Computed values

dielectric-dependent r2SCAN hybrid on r2SCAN geometries predicts that substitutional Mg on the Si site at the C core of the Lomer edge dislocation in silicon carbide (space group F$\bar{4}$3m) (Burgers vector 1/2⟨110⟩, line along ⟨110⟩, glide plane (001), core structure: 5/7 ring, one defect per 12.3 Å of line) (remark: the same calculation in r2SCAN missed its lab check in Si; the crystal between the cell's cores is strongly sheared) has a defect–dislocation binding energy for q = -1, positive for attraction of 2.49 eV.